{"compound": "MnCoB2", "space_group": "Pmn21, no. 31", "system": "ε_[100] = +0.8%, uniaxial", "method": "PBE", "lattice parameter along the a axis [angstrom]": 3.046, "unit-cell edge length b [angstrom]": 5.289, "lattice parameter c [angstrom]": 4.005, "crystallographic density D_x [g cm⁻³]": 6.975, "mean distance to the closest neighbouring atom [angstrom]": 1.971, "distance from manganese to the closest atom in its first coordination shell [angstrom]": 2.128}